{"formula": "clean Co(0001)", "case": "surface Co atom (bonded to 9 Co, and to Cl of the adsorbate; 0.1 Å above the adsorbate-free surface's top heavy atom; one of 2 alike) beside intact adsorbed MoO2Cl2, adsorbate coverage of 1.19 per nm²", "xc": "RPBE ΔSCF on r2SCAN+rVV10 geometries", "remark": "its lab check passed, but had no case like this; partly dissociated, with a bond stretched by over 18%; at best metastable, as a reacted form is lower; about the mean of a spin-split line", "core-level Co 2p3/2 binding-energy shift (relative to the substrate's own line) [eV]": -0.22}
{"formula": "clean Si-Co-Si trilayer-terminated CoSi2(111)", "case": "surface Co atom (bonded to 7 Si, and to W of the adsorbate; 0.6 Å below the adsorbate-free surface's top heavy atom) beside reacted W(CO)6 (split into C5O5W (on Co and Si) and CO (on Co)), adsorbate coverage of 0.91 per nm²", "xc": "r2SCAN ΔSCF on r2SCAN+rVV10 geometries", "remark": "its lab check passed, but had no case like this; other products may be lower", "core-level Co 2p3/2 binding-energy shift (relative to the substrate's own line) [eV]": -0.16, "initial-state part of the Co 2p3/2 shift (relative to the substrate's own line) [eV]": -0.08, "final-state (screening) part of the Co 2p3/2 shift (relative to the substrate's own line) [eV]": -0.08}